Calculated properties

Task: estimate the DFT-LDA result for Cl substituting for O (next to 1 Ta and 2 V) in TaVO4 in Cmmm (25% Cl).
Answer: electronic density of states near the Fermi level (within about 0.4 eV) 0.539 states/eV per atom, spin polarization around the Fermi energy 46.63 %, M_tot per cell 2.731 μ_B and maximum site-projected spin moment 2.090 μ_B

Task: estimate the r2SCAN meta-GGA result for a neutral Mg-on-Zn antisite (site 2 of 2) in Mg3MnZn2O6 in P3m1 (36-atom cell) (remark: not the ground state).
Answer: electronic density of states near the Fermi level (within about 0.4 eV) 0.021 states/eV per atom, spin polarization around the Fermi energy 65.10 %, M_tot per cell 14.99 μ_B and maximum site-projected spin moment 3.954 μ_B

Task: estimate the DFT (PBE) result for ordered Zn0.75Cd0.25O in Pm-3m (remark: doubtful).
Answer: electronic density of states near the Fermi level (within about 0.4 eV) 0.032 states/eV per atom

Q: What does DFT (PBEsol) give for neutral antisite Zr on the Hf sublattice (Zr(Hf)) in ordered Hf0.25Zr0.75C in Pm-3m (32-atom simulation cell)?
A: The electronic density of states near the Fermi level (within about 0.4 eV) is 0.154 states/eV per atom.

Task: estimate the r2SCAN meta-GGA result for Si-site Ge (Ge(Si)) (next to 2 Pd, 5 Si, 2 Ti and 3 Zr) in Zr2TiPdSi4 in Pm (doped with 6.25% germanium).
Answer: electronic density of states near the Fermi level (within about 0.4 eV) 0.412 states/eV per atom

Q: What does LDA (VWN) give for W substituting for Nb (next to 6 C) in Nb4C3N in P-6m2 (25% W)?
A: The electronic density of states near the Fermi level (within about 0.4 eV) is 0.528 states/eV per atom.

Task: estimate the DFT (PBEsol) result for Co5PdNi4 in P3m1.
Answer: electronic density of states near the Fermi level (within about 0.4 eV) 1.104 states/eV per atom, spin polarization around the Fermi energy -65.41 % and maximum site-projected spin moment 1.751 μ_B

Q: What does DFT (PBEsol) give for neutral antisite Co on the Ti sublattice (Co(Ti)) in TiCo2Al in P4/mmm (32-atom simulation cell)?
A: The electronic density of states near the Fermi level (within about 0.4 eV) is 0.761 states/eV per atom, the spin polarization around the Fermi energy is -11.09 %, the M_tot per cell is 2.373 μ_B and the maximum site-projected spin moment is 1.220 μ_B.